{"compound": "reaction Si3H8* → SiH3SiH2* + SiH3* on Co/Si-terminated CoSi(100) precovered with 3.2 Me-amd per nm²", "system": "1.56 nm² cell, Me-amd: N,N'-dimethylacetamidinate", "method": "harmonic transition-state theory on rev-vdW-DF2", "remark": "this method missed its lab check on clean surfaces' barriers; the layer has a lower arrangement that the search missed; the barrier may be far too high, as the path may not begin at the reactant's lowest pose; the barrier may be too low, as DFT didn't follow the whole path", "log10 of the backward rate constant in s⁻¹ (300 °C, per site at unit coverages)": -8.3, "log10 of the reaction probability per collision from the gas (300 °C, if the layer doesn't block it)": -16.3}
{"compound": "Nb₄N₃", "space_group": "I4/mmm", "system": "vacancy-mediated Pd diffusion, substitutional on the Nb site, paired with V_Nb", "method": "RPBE on r²SCAN geometries", "remark": "not checked against measurements; activation energies built on it missed their lab check", "migration barrier (within the (001) plane) [eV]": 3.35, "upper bound on the migration barrier (in all three dimensions) [eV]": 3.77, "top of the highest hop in which the guest moves (above the lowest guest-vacancy pair) [eV]": 1.63}
{"compound": "(111)-oriented polar orthorhombic HfO₂ (space group Pca2_1) between short-circuited (0001)-oriented ruthenium electrodes", "system": "single-domain film of 8 cation planes, atomically sharp contacts to hcp ruthenium strained to match it, polarization with respect to the cubic fluorite phase", "method": "LDA on r²SCAN+rVV10 geometries", "remark": "not checked against measurements", "out-of-plane electric field in the film (negative if it opposes the polarization) [MV/cm]": 1.0}
{"compound": "interstitial H near the interface of amorphous Al2O3 on amorphous SiO2", "system": "1.5 Å into the amorphous Al2O3 from interface 1, bonded to 1 O at charge +1, bonded to 2 Al at charge -1", "method": "r²SCAN", "remark": "one site in one model; shallow levels aren't counted; its depth differs with its charge", "stable charge with the Fermi level at the VBM of amorphous Al2O3 [e]": 1, "stable charge with the Fermi level at the CBM of amorphous Al2O3 [e]": -1}